Computed values

HSE06, on the structure from r2SCAN+U, of the electrons alone, at long wavelengths predicts that Ca2MnTiO5 [Ima2] has a birefringence of 0.067 and an optical index n of 2.039.
perturbation theory (r2SCAN) gives Rb5AuI4 [I4/mmm] (temperature: 300, bands: hse06, carriers: holes, doping: 19) a high-frequency dielectric constant used as input to AMSET of 2.9.
r2SCANh predicts that GaAl2As3 [Cc] has a static dielectric constant ε0 of 10.7.
Ziman's formula (on r2SCAN's electron-phonon coupling, with PBEsol's spin-orbit correction) gives Pd3Pb2P [P4132] (spin-orbit: if heavy) a phonon-limited TCR at 300 K (r2SCAN, including any SOC correction) of 0.343 % per K.
r2SCAN0 predicts that yttrium hafnate pyrochlore has a formation energy per atom of -3.90 eV per atom.
r2SCAN gives Y2IrGe [P21/m] a G of 31 GPa and an E of 83 GPa.
AMSET without the carriers' screening of phonons (r2SCAN's bands fitted to HSE06's, with spin-orbit coupling) predicts that KAgSe [P4/nmm] has a μh (AMSET, 600 K) of 3 cm² V⁻¹ s⁻¹, an AMSET power factor S²σ at optimal hole doping at 600 K of 5.7 μW/(cm K²), a p-type Seebeck coefficient S (10¹⁹ cm⁻³, 600 K, AMSET) of 443 μV/K, a p-type zT_max at 600 K for an assumed κ_lat of 0.23, a μh (AMSET, 600 K, second-best axis) of 5 cm² V⁻¹ s⁻¹ and an intrinsic hole–polar-phonon scattering rate at 600 K of 494.5 per ps.
r2SCAN predicts that β-tantalum oxynitride [P21/c] has a static dielectric constant ε0 of 25.2.
r2SCAN+U gives Tm2CuO4 [P21/c] a bulk modulus B0 of 170 GPa.
r2SCAN+U predicts that Cr4SnS8 [F-43m] has a bulk modulus B0 of 62 GPa.
HSE06 predicts that ordered Mg0.75Cd0.25S [P-43m] has a theoretical min. direct gap of 3.77 eV and a theoretical band gap in the presence of spin-orbit coupling of 3.74 eV.
r2SCAN predicts that Lu3Th [P63/mmc] has an intermediate principal plasma energy normalized to the largest of 0.82, a solar absorption efficiency of a flat surface of 38 %, a visible light transmission (VLT) at 10 nm film thickness of 21.2 %, a localised surface plasmon Q factor (−ε1/ε2) for 555 nm light of 0.17, a reflectance (555 nm) of 58 % and a reflectance contrast between polarisations at 555 nm of 0 points.
r2SCAN+rVV10, with independent particles gives Sc2Mg2Zn [I4/mmm] a film extinction coefficient at 248 nm of 2.02 and a n_film(248 nm) of 1.58.
r2SCAN gives Ho3Pd4Ge4 [Immm] (remark: 4f moments left out) a magnetic moment of 0.00 μ_B/atom.
r2SCAN predicts that Cu2CdGeTe2S2 [C2] has a formation energy per atom of -0.34 eV per atom.
r2SCAN+rVV10 predicts that a (0001)-oriented surface of HgPd2Te3 [P-3m1] has a surface formation energy of 0.40 J m-2.